First-principles data

Calculations on a single Cl-for-O substitution in a low-density model of amorphous InGaZnO4 at 5.53 g/cm³ (threefold O site in the pristine host, with Ga at 1.86 Å, Zn at 1.96 Å and In at 2.11 Å) with HISS (remark: a learned potential made the glass; not checked against measurements; one site in one model) yield a Fermi level, counted upwards from the conduction band minimum, at which the ion takes two electrons and parts into a neutral O vacancy and a distant ion (charge +1) of 0.43 eV.

Calculations on Cl_O in amorphous Ga-Zn oxide (Ga:Zn = 5:1) (Ga–O bond distances of 1.87, 1.93 and 1.95 Å at this oxygen site before the defect is introduced) with HISS (remark: a learned potential made the glass; not checked against measurements; one site in one model; includes a lasting rearrangement of the glass) yield a Fermi level, counted upwards from the conduction band minimum, at which the ion takes two electrons and parts into a neutral O vacancy and a distant ion (charge +1) of -0.82 eV.